DFT results

* RaCdBr4 [I41/a, no. 88]: HSE06 calculated E_gap 4.4 eV
* PbScO2F [Imma, no. 74]: r2SCAN calculated E_gap 3.2 eV